## interfacial S in the Rh(111)/Ti-TiN(111) coincidence interface (Ti-terminated TiN), one solute per 1.00 nm² of interface, lattice-matched at 16:13 surface cells with a 13.9° twist, mismatch strain of -0.4% and -0.4% taken up by TiN
RPBE results
remark: the same calculation in r2SCAN missed its lab check; an idealized interface, with no sites tried inside the TiN; the conductor would break within itself first
Δ(2γ_int) per solute atom in the Rice-Wang model, solute on the Rh fracture surface (negative = embrittling): -2.66 eV

## CO on O-precovered Rh(111) (7.9 O/nm²), A = 1.01 nm²
rev-vdW-DF2 results
remark: the layer rearranges into a higher form than its reference, and a lower one may exist; the search may have missed a lower arrangement of the layer
net Bader charge of the adsorbate: -0.03 e
change in work function due to adsorption: -0.01 eV
highest adsorbate normal-mode frequency (harmonic approximation): 2030 cm^-1

## a 5-layer stack of WSe2 in AbA CaC BcB CbC BaB stacking, sites lettered from the bottom, anions in capitals
r2SCAN+rVV10 results
remark: not checked against measurements
energy of the conduction band bottom at 0.53 of the Γ-to-K line with the top-side vacuum level set to zero: -3.860 eV
fraction of the CBM probability density in layer 1 from the bottom: 3 %
fraction of the CBM probability density in layer 2 from the bottom: 15 %
fraction of the CBM probability density in layer 3 from the bottom: 39 %
fraction of the CBM probability density in layer 4 from the bottom: 34 %
fraction of the CBM probability density in layer 5 from the bottom: 9 %

## amorphous InGaZnO_x (In/Ga/Zn molar ratio 1/2/1), O atom (bonded to 3 Ga; 2.50 Å from the defect) at an O vacancy (charge +2; the missing O was bonded to 2 Ga and 1 Zn; nearest metals Zn at 2.2 Å, Ga at 2.3 Å, Ga at 2.3 Å, Ga at 3.0 Å and Ga at 3.2 Å)
LAK on r2SCAN geometries results
remark: such values missed their lab check; a learned potential made the glass
¹⁷O quadrupolar coupling constant C_Q: 5.96 MHz

## rutile-type TiO2 with 1 Gd and 1 Ta substituted on the Ti sublattice per 8-formula-unit cell, space group P1, fully optimized lattice, most stable atomic arrangement found
DFT-LDA results
remark: not checked against measurements; 4f levels left out
calculated band gap: 2.0 eV

## formation of SiCl* and iPr-amd* from SiClN(C(CH3)(NCH(CH3)2))(CH(CH3)2)* on the CoSi(100) surface terminated by Co and Si atoms, iPr-amd: N,N'-diisopropylacetamidinate
harmonic transition-state theory on r2SCAN+rVV10//rev-vdW-DF2 results
remark: the same calculation in rev-vdW-DF2 missed its lab check on barriers; the slab's lower magnetic state isn't used
lg(k_fwd/s⁻¹) at 200 °C: 10.9
lg(k_fwd/s⁻¹) at 300 °C: 11.2
lg(k_fwd/s⁻¹) at 400 °C: 11.4
300 °C reverse rate constant per site at unit coverages, log10(k/s⁻¹): 8.3

## GaAs (gallium arsenide), Fe_i, neutral charge state, spin magnetic moment 2 μ_B
HSE06 hybrid DFT results
Fe self-force constant (same in all directions): 3.3 eV/Å²

## Cu at the symmetric Σ5 (310)[001] tilt GB in Mo (bcc), GB solute coverage = 1.27 atoms nm⁻²
r2SCAN meta-GGA results
remark: this method missed its lab check
minimum segregation energy over all sites, relative to the most stable bulk Mo site (negative if bound): -0.54 eV

## monoclinic InGaZnO4 (IGZO) [P2/m, monoclinic], v_Zn, Ga and Zn ordered in rows, charge +1, spin 1/2, about C1 symmetry, nucleus: In with 6 O at 2.09 to 2.37 Å, 2.37 Å from the atom with the most spin
DD-PBE0 on HSE06 geometries results
remark: the state is in doubt
¹¹⁵In nuclear quadrupole coupling constant: 208 MHz
spin density integrated over the atom's Voronoi cell: 0.006 electrons

## gas-phase dissociation VO(OiPr)2 → VO(OiPr) + OiPr
B2GP-PLYP-D3(BJ)//ωB97X-D3(BJ) results
remark: not checked against measurements
energy required to break the bond at T = 0 K: 4.69 eV

## aqueous Zr-O scission with HF as the etching species (Zr(OH)2F-OZr(OH)3 cluster for ZrO2), pathway with the entering group first bound to the metal, at 1 M etchant with 3 more explicit waters
ωB97M-V/C-PCM//B3LYP-D4 results
remark: this method missed its lab check; includes the metal's uptake of water; the metal may hold too few waters; forms with a further bridge, which can be much lower, were left out
ΔG_RC relative to isolated reactants (T = 25 °C): -91.9 kJ mol⁻¹
Gibbs energy of activation for TS1 measured from the separated reactants (Zr-F formation and H transfer, 25 °C): -74.0 kJ mol⁻¹
relative Gibbs energy ΔG of the intermediate (bond uncleaved, incoming non-water group bound to the metal, 25 °C, separated reactants as zero): -128.9 kJ mol⁻¹
Gibbs free energy of TS2 (Zr–O bond cleavage) relative to the separated reactants at 25 °C: -119.4 kJ mol⁻¹
relative Gibbs energy of the post-reaction complex (25 °C, separated reactants as zero): -143.0 kJ mol⁻¹

## adsorbed Ru(CO)4 on the Ru/Si-terminated (110) surface of CsCl-type RuSi
r2SCAN+rVV10//rev-vdW-DF2 results
remark: the same calculation in rev-vdW-DF2 missed its lab check on binding energies
G_ads (harmonic), 10 Pa, 200 °C: -2.28 eV
G_ads (harmonic), 10 Pa, 300 °C: -2.00 eV
G_ads (harmonic), 10 Pa, 400 °C: -1.72 eV